First-principles data

With r²SCAN+rVV10, we obtain for AlP(100) with a Ni(100) overlayer (remark: this method failed a lab check: work of separation) an interfacial work of separation of 3.77 J m⁻².
With r²SCAN+rVV10, we obtain for hexagonal MoTe2(0001) with a Sr2NI(11-20) overlayer, coincidence cell 2 an interfacial work of separation of 0.375 J m⁻², a minimum interfacial distance of 3.49 Å and an interfacial dipole of -0.979 eV.